Calculated properties

compound	space group	functional	remark	result
In$_{2}$RhMg$_{5}$	Amm2, no. 38	SevenNet-0 (machine-learned potential)	-	highest Γ-point phonon frequency of the simulation cell 259.0 1/cm; formation energy referenced to the P63/mmc phases of Rh$_{3}$In and Mg$_{3}$In -80.37 meV per atom
Bi$_{2}$In$_{3}$ScO$_{4}$	Amm2, no. 38	MACE-MPA-0 (machine-learned potential)	-	highest Γ-point phonon frequency of the simulation cell 615.7 1/cm
Al$_{6}$OsReU$_{4}$	P$\bar{3}$m1, no. 164	SevenNet-0 (machine-learned potential)	-	highest Γ-point phonon frequency of the simulation cell 405.8 1/cm
TiMnCrO6	P312	MACE-MPA-0 (machine-learned potential)	not the ground state	highest Γ-point phonon frequency of the simulation cell 626.8 1/cm; formation energy referenced to the P$\bar{3}$1m phases of TiMn$_{2}$O$_{6}$ and TiCr$_{2}$O$_{6}$ -1.709 meV per atom
Cu$_{2}$Al$_{2}$Ti	R$\bar{3}$m, no. 166	EAM (force field)	-	highest Γ-point phonon frequency of the simulation cell 252.0 1/cm
Pb6S2Te3Se	C2	PET-MAD-S 1.6 (machine-learned potential)	-	highest Γ-point phonon frequency of the simulation cell 165.1 1/cm